CuNiRu [No. 107], (1 1 0) face, 3.7 Å film
functional: DFT (PBE)
WF: 4.85 eV

TiVSi4 [Amm2], (010) surface, 7.0 Å film
functional: rev-vdW-DF2
WF: 4.75 eV

CuSe, (110)-oriented film, about 8 Å thick
functional: revPBE
WF: 5.43 eV

TiVO4 [Cmmm], (010) surface, 9.9 Å film
functional: DFT (r2SCAN)
WF: 5.75 eV